Calculated properties

When a neutral Gd vacancy defect in Ru3GdB2 (P6/mmm) (36-atom cell, μ_i = μ_i(pure element)) is calculated with SevenNet-0 (machine-learned potential), the E_form is 2.7 eV.
We ran DFT-PBEsol on bcc vanadium metal(001) surface (5.9 Å thick film) and found that its net magnetic moment μ is 0.4 μ_B/atom.